Ba2HgSbBi (Cmc21), (100) surface, 9.8 Å film | WC | ionization potential 3.7 eV
Al2WO6 (11-20) (#162), 9.5-Å-thick slab | revTPSS | ionization potential 7.5 eV
Tl2RuCl2Br4 (110) (#12), 17.0-Å-thick slab | DFT-r2SCAN | ionization potential 6.1 eV
CdSbO2Cl (110) (#11), 6.6-Å-thick slab | r2SCAN+rVV10 | ionization potential 6.7 eV